First-principles data

According to LAK on r²SCAN geometries, an O atom (neighbours Ga at 1.85 Å (which has 4 O), In at 2.08 Å (5 O), In at 2.19 Å (4 O); 3.0 Å from the defect) at an O vacancy holding one H (charge 0; as H on metal; the missing O was bonded to 2 In and 1 Ga; nearest metals In at 1.9 Å, Ga at 2.0 Å, In at 2.2 Å, Zn at 3.9 Å and Zn at 3.9 Å) in amorphous InGaZnO4 of low density (5.53 g/cm³) (remark: not checked against measurements; a learned potential made the glass; this form is never the stable one in HSE06) has an isotropic ¹⁷O hyperfine coupling of -66.9 MHz, a principal ¹⁷O hyperfine value (smallest in size) of -57.5 MHz, a principal ¹⁷O hyperfine value (middle in size) of -57.9 MHz and a principal ¹⁷O hyperfine value (largest in size) of -85.3 MHz.